compound  case  functional  remark  result
gaseous IrMeF  name: fluoro(methyl)iridium  B2GP-PLYP-D3(BJ)//ωB97X-D3(BJ)  not checked against measurements; a ground state's spin is unsure; spin-contaminated  VDE of the rearranged anion 2.84 eV
gaseous Ni(OAc)2  name: bis(acetato)nickel  ωB97M-V//ωB97X-D3(BJ)  not checked against measurements  anion vertical detachment energy 2.01 eV
gaseous InOCl  name: chlorooxoindium  ωB97M-V//ωB97X-D3(BJ)  not checked against measurements; spin-contaminated  anion vertical detachment energy 3.21 eV
gaseous GaMe3(OH2)  name: aquatrimethylgallium  CCSD(T)//ωB97X-D3(BJ)  not checked against measurements; the ion is at best metastable  negative-ion vertical detachment energy (ion made up of loosely held fragments) 1.11 eV
gaseous CNMe  name: methyl isocyanide  ωB97M-V//ωB97X-D3(BJ)  not checked against measurements; the ion is at best metastable  negative-ion vertical detachment energy (ion made up of loosely held fragments) 4.37 eV
gaseous FeCp  name: (cyclopentadienyl)iron  B2GP-PLYP-D3(BJ)//ωB97X-D3(BJ)  not checked against measurements  anion vertical detachment energy 0.66 eV
gaseous B(NH3)  name: ammineboron  PBE0-D3(BJ)//ωB97X-D3(BJ)  not checked against measurements  negative-ion vertical detachment energy (ion made up of loosely held fragments) 1.83 eV
gaseous HNCO  name: isocyanic acid  B2GP-PLYP-D3(BJ)//ωB97X-D3(BJ)  not checked against measurements; the ion is at best metastable  anion vertical detachment energy 0.76 eV
gaseous TiF(NH3)  name: amminefluorotitanium  ωB97M-V//ωB97X-D3(BJ)  not checked against measurements  anion vertical detachment energy 0.53 eV
gaseous SiF3(Me-amd)  name: (N,N'-dimethylacetamidinato)trifluorosilane  ωB97M-V//ωB97X-D3(BJ)  not checked against measurements; the ion is at best metastable  anion vertical detachment energy 1.33 eV
gaseous MoO(NH2)2  name: diamidooxomolybdenum  PBE0-D3(BJ)//ωB97X-D3(BJ)  not checked against measurements  anion vertical detachment energy 0.93 eV
gaseous Re(NH2)  name: amidorhenium  B2GP-PLYP-D3(BJ)//ωB97X-D3(BJ)  not checked against measurements; includes a large, rough spin-orbit shift; a structure keeps a stray imaginary mode  anion vertical detachment energy 0.69 eV
gaseous SiHF3  name: trifluorosilane  ωB97M-V//ωB97X-D3(BJ)  not checked against measurements; the ion is at best metastable  anion vertical detachment energy 1.72 eV
gaseous CrOF3  name: trifluorooxochromium  B2GP-PLYP-D3(BJ)//ωB97X-D3(BJ)  not checked against measurements; the double hybrid and the other functionals disagree; spin-contaminated; an electronic state is unsure  anion vertical detachment energy 5.72 eV
gaseous CrOBr3  name: tribromooxochromium  B2GP-PLYP-D3(BJ)//ωB97X-D3(BJ)  not checked against measurements; the double hybrid and the other functionals disagree; spin-contaminated; an electronic state is unsure  anion vertical detachment energy 5.86 eV
gaseous FeI2(CO)2  name: dicarbonyldiiodoiron  PBE0-D3(BJ)//ωB97X-D3(BJ)  not checked against measurements; probably a little low, as the bonds to iodine come out too short  anion vertical detachment energy 3.21 eV